Calculated properties

Crystal & Theory & Remark & Vacancy-mediated migration barrier of substitutional Cl on Cu sites along [1$\bar{1}$0], as an Cl–vacancy pair [eV] & Vacancy-mediated migration barrier of substitutional Cl on Cu sites along [11$\bar{2}$], as an Cl–vacancy pair [eV] \\
\hline
diffusion of chlorine along the Σ3 (111)[1$\bar{1}$0] symmetrical tilt grain boundary in face-centered cubic copper & DFT (r2SCAN) & this method missed its lab check & 1.10 & 1.10 \\